At the DFT-r2SCAN level, alpha-LiIO3 shows a total-energy difference E(nonpolar reference) − E(polar) of 301 meV per atom.
According to DFT-r2SCAN, YZrO3 (space group C2) has a total-energy difference E(nonpolar reference) − E(polar) of 192 meV per atom.
According to r2SCAN+rVV10, monoclinic Ba2GeTe5 (space group Cm) has a total-energy difference E(nonpolar reference) − E(polar) of 78.2 meV per atom.
According to r2SCAN+rVV10, WMo2Se4S2 (space group P3m1) has a total-energy difference E(nonpolar reference) − E(polar) of 87.3 meV per atom.
According to r2SCAN+rVV10, Au2(SeO3)2(SeO4) (space group Cmc21) has a total-energy difference E(nonpolar reference) − E(polar) of 289 meV per atom.
At the r2SCAN+rVV10 level, trigonal W3Te4Se2 (space group P3m1) shows a total-energy difference E(nonpolar reference) − E(polar) of 70.1 meV per atom.
According to DFT-r2SCAN, Cu2CdSiSe4 (space group Pmn21) has a total-energy difference E(nonpolar reference) − E(polar) of 240 meV per atom.
At the r2SCAN+rVV10 level, trigonal ordered Cd0.5Zn0.5Te0.5Se0.5 (space group P3m1) shows a total-energy difference E(nonpolar reference) − E(polar) of 218 meV per atom.